{"compound": "WCl₅/bixbyite-Y₂O₃(111) (clean surface)", "system": "intact molecule, surface coverage 0.52 nm^-2", "method": "r²SCAN+rVV10", "min. d(Cl–Y), adsorbate Cl to surface Y [angstrom]": 2.88, "min. d(W–O), adsorbate W to surface O [angstrom]": 1.82, "largest-magnitude change in W-Cl bond length on adsorption (signed) [angstrom]": 0.359}